First-principles data

Crystal; Symmetry; Functional; Result
C15H14N2O; P-1; r2SCAN+rVV10; calculated energy band gap 4.08 eV
Mo5CrGa2; P-4m2; r2SCAN; "Js 0.081 T; spin polarization at EF 19 %"
CoNi15Zn4; P4/mmm; r2SCAN; net magnetic moment μ 0.50 μB per atom
Cd4MnS5; R3m; r2SCAN+rVV10; "shortest Mn–S bond length 2.40 Å; shortest Cd–S bond length 2.52 Å"